DFT results

[DFT-r2SCAN] CaFe₂I₈ (space group P3̄m1): theoretical density = 4.16 g cm⁻³, energy relative to competing phases = 22 meV/atom, cohesive energy of the solid = 2.68 eV atom⁻¹
[DFT-r2SCAN] CrMnSb₂ (space group P3̄m1): theoretical density = 6.71 g cm⁻³, energy relative to competing phases = 5 meV/atom, cohesive energy of the solid = 3.14 eV atom⁻¹, N(E_F) = 0.36 per eV per atom
[DFT-r2SCAN] Sn₃Se₄ (space group Pbam): theoretical density = 5.17 g cm⁻³, energy relative to competing phases = 24 meV/atom, cohesive energy of the solid = 3.26 eV atom⁻¹
[DFT-r2SCAN] Tm₄SnSe₃ (space group I4/mmm): theoretical density = 8.82 g cm⁻³, energy relative to competing phases = 21 meV/atom, N(E_F) = 0.31 per eV per atom
[r2SCAN+rVV10] Li₃Hg₃Sn (space group Cmmm): theoretical density = 9.08 g cm⁻³, energy relative to competing phases = 43 meV/atom, cohesive energy of the solid = 1.80 eV atom⁻¹, N(E_F) = 0.30 per eV per atom
[DFT-r2SCAN] Eu2Mo2O7 (space group Fd-3m): theoretical density = 7.07 g cm⁻³, energy relative to competing phases = 18 meV/atom, cohesive energy of the solid = 5.91 eV atom⁻¹, N(E_F) = 1.08 per eV per atom
[DFT-r2SCAN] Mg36RuIr17 (space group P4/mmm): theoretical density = 7.91 g cm⁻³, energy relative to competing phases = 29 meV/atom, cohesive energy of the solid = 3.83 eV atom⁻¹, N(E_F) = 0.30 per eV per atom
[r2SCAN+U] Ca₂TaVO₆ (space group P2₁/m): theoretical density = 5.79 g cm⁻³, energy relative to competing phases = 14 meV/atom